Bi$_{2}$AlS$_{4}$I (C2/m), +1% biaxial strain in the (001) plane | PET-MAD-S 1.6 (machine-learned potential) | total energy per atom referenced to zero strain 1.278 meV atom⁻¹ | mean in-plane normal stress in the tension-positive convention 0.774 GPa
K$_{4}$HgP$_{2}$ (R$\bar{3}$m), +1% biaxial strain in the (11-20) plane, other dimensions held | r2SCAN | total energy per atom referenced to zero strain 0.941 meV atom⁻¹ | mean in-plane normal stress in the tension-positive convention 0.447 GPa
MgCd4Zn3S8 (P3m1), -1.6% uniaxial strain along [0001] | MACE-MPA-0 (machine-learned potential) | total energy per atom referenced to zero strain 1.554 meV atom⁻¹ | axial stress under uniaxial loading (tensile positive) -1.304 GPa
Ta2MnCuPt12 (I4/mmm), -1% biaxial strain in the (001) plane | PET-OMat-S (machine-learned potential) | total energy per atom referenced to zero strain 2.676 meV atom⁻¹ | mean in-plane normal stress in the tension-positive convention -2.816 GPa
ordered Mg$_{0.25}$Hg$_{0.75}$S$_{0.625}$Se$_{0.375}$ (P3m1), -2.4% biaxial strain in the (11-20) plane | MACE-MPA-0+D3(BJ) (machine-learned potential) | total energy per atom referenced to zero strain 5.199 meV atom⁻¹ | mean in-plane normal stress in the tension-positive convention -1.258 GPa
ordered SrNiSn$_{0.5}$Si$_{1.5}$ (Cm), -1.5% uniaxial strain along [100] | MACE-MPA-0 (machine-learned potential) | total energy per atom referenced to zero strain 1.466 meV atom⁻¹ | axial stress under uniaxial loading (tensile positive) -1.564 GPa
CoPt$_{2}$Ni$_{9}$ (P4/mmm), -0.8% uniaxial strain along [100] | EAM (force field) | total energy per atom referenced to zero strain 0.262 meV atom⁻¹ | axial stress under uniaxial loading (tensile positive) -0.916 GPa
beryllium telluride (F$\bar{4}$3m), +2.25% shear strain between [110] and [001] | LDA | total energy per atom referenced to zero strain 1.795 meV atom⁻¹ | tangential stress 1.183 GPa
ordered W$_{1.5}$Mo$_{1.5}$Ni (P4mm), +1.5% shear strain between [001] and [110] | MACE-MPA-0 (machine-learned potential) | total energy per atom referenced to zero strain 0.962 meV atom⁻¹ | tangential stress 1.412 GPa
Co$_{3}$Ni (R$\bar{3}$m), +1.5% biaxial strain in the (0001) plane | MEAM (force field) | total energy per atom referenced to zero strain 5.382 meV atom⁻¹ | mean in-plane normal stress in the tension-positive convention 5.078 GPa
MnHg$_{3}$Se$_{4}$ (P$\bar{4}$3m), +0.5% biaxial strain in the (111) plane | MACE-MPA-0 (machine-learned potential) | total energy per atom referenced to zero strain 0.317 meV atom⁻¹ | mean in-plane normal stress in the tension-positive convention 0.345 GPa
AgAu$_{5}$In$_{4}$Sb$_{4}$ (P$\bar{1}$), +1% biaxial strain in the (100) plane | MACE-MPA-0 (machine-learned potential) | total energy per atom referenced to zero strain 0.894 meV atom⁻¹ | mean in-plane normal stress in the tension-positive convention 0.583 GPa
silicon diselenide (P$\bar{3}$m1), -3% uniaxial strain along [11-20] | rev-vdW-DF2 | total energy per atom referenced to zero strain 9.825 meV atom⁻¹ | axial stress under uniaxial loading (tensile positive) -4.952 GPa
2H-cuprous aluminate (P6$_{3}$/mmc), +1.5% biaxial strain in the (10-10) plane | SevenNet-0 (machine-learned potential) | total energy per atom referenced to zero strain 6.145 meV atom⁻¹ | mean in-plane normal stress in the tension-positive convention 6.263 GPa
Cu8Ga (I4/mmm), +2% uniaxial strain along [001], other dimensions held | GFN1-xTB (tight binding) | total energy per atom referenced to zero strain 1.343 meV atom⁻¹ | axial stress under uniaxial loading (tensile positive) 1.556 GPa
Hf2WS2Se4 (P3m1), +2.4% uniaxial strain along [1-100], other dimensions held | rev-vdW-DF2 | total energy per atom referenced to zero strain 5.337 meV atom⁻¹ | axial stress under uniaxial loading (tensile positive) 3.224 GPa
hexagonal Ti$_{3}$Sn, -2% biaxial strain in the (0001) plane | r2SCAN | total energy per atom referenced to zero strain 12.88 meV atom⁻¹ | mean in-plane normal stress in the tension-positive convention -5.707 GPa
La$_{2}$AsN (P4/mmm), +1.2% uniaxial strain along [110] | PBEsol+D3 | total energy per atom referenced to zero strain 1.730 meV atom⁻¹ | axial stress under uniaxial loading (tensile positive) 1.964 GPa
In4P2BiSb (Pmm2), -1.5% uniaxial strain along [100] | MACE-MPA-0+D3(BJ) (machine-learned potential) | total energy per atom referenced to zero strain 0.828 meV atom⁻¹ | axial stress under uniaxial loading (tensile positive) -0.566 GPa
lithium azide (R$\bar{3}$m), +3.38% shear strain between [0001] and [1-100] | SCAN+rVV10 | total energy per atom referenced to zero strain -1.013 meV atom⁻¹ | tangential stress -0.910 GPa
LaScO$_{2}$Se (Cmcm), +2.4% uniaxial strain along [100] | r2SCAN | total energy per atom referenced to zero strain 4.286 meV atom⁻¹ | axial stress under uniaxial loading (tensile positive) 3.306 GPa
wurtzite InAs (P63mc), +1.6% biaxial strain in the (10-10) plane, other dimensions held | r2SCAN | total energy per atom referenced to zero strain 5.723 meV atom⁻¹ | mean in-plane normal stress in the tension-positive convention 1.966 GPa
La$_{2}$NiAl$_{4}$Ge$_{2}$ (I4/mmm), +2.4% biaxial strain in the (100) plane, other dimensions held | PET-OMat-S (machine-learned potential) | total energy per atom referenced to zero strain 12.45 meV atom⁻¹ | mean in-plane normal stress in the tension-positive convention 3.906 GPa
ordered In$_{0.5}$Ga$_{0.5}$P (P3m1), -1.5% biaxial strain in the (0001) plane | PBEsol | total energy per atom referenced to zero strain 5.379 meV atom⁻¹ | mean in-plane normal stress in the tension-positive convention -2.510 GPa
TaW$_{3}$Mo$_{4}$Ru$_{4}$Pt$_{4}$ (Immm), -3% biaxial strain in the (001) plane | r2SCAN (remark: doubtful) | total energy per atom referenced to zero strain 46.16 meV atom⁻¹
ordered Sc$_{0.25}$Al$_{0.75}$N (R3m), -2.25% biaxial strain in the (11-20) plane, other dimensions held | r2SCAN | total energy per atom referenced to zero strain 17.97 meV atom⁻¹ | mean in-plane normal stress in the tension-positive convention -11.34 GPa
Fe$_{5}$CoPd$_{2}$Ni$_{2}$ (P4/mmm), -2% biaxial strain in the (001) plane | PBEsol (remark: doubtful) | total energy per atom referenced to zero strain 4.978 meV atom⁻¹
Ag (Fm-3m), -0.75% biaxial strain in the (111) plane | LAK (remark: doubtful: the k-mesh, or the interpolation on it, may be too coarse) | total energy per atom referenced to zero strain 1.119 meV atom⁻¹ | mean in-plane normal stress in the tension-positive convention -1.221 GPa
AgCu3 (C2/m), -1.2% biaxial strain in the (001) plane | EAM (force field) | total energy per atom referenced to zero strain 1.964 meV atom⁻¹ | mean in-plane normal stress in the tension-positive convention -1.988 GPa
L12 CoPt$_{3}$, -1% biaxial strain in the (110) plane | MEAM (force field) | total energy per atom referenced to zero strain 3.088 meV atom⁻¹ | mean in-plane normal stress in the tension-positive convention -3.444 GPa
ordered Mg$_{0.2}$Cd$_{0.4}$Zn$_{0.4}$O (P1), -3% biaxial strain in the (001) plane | r2SCAN | total energy per atom referenced to zero strain 6.987 meV atom⁻¹ | mean in-plane normal stress in the tension-positive convention -2.788 GPa
2H-LiTaS2 (P63/mmc), -1.5% uniaxial strain along [1-100] | PET-OMAD-S (machine-learned potential) | total energy per atom referenced to zero strain 1.855 meV atom⁻¹ | axial stress under uniaxial loading (tensile positive) -2.547 GPa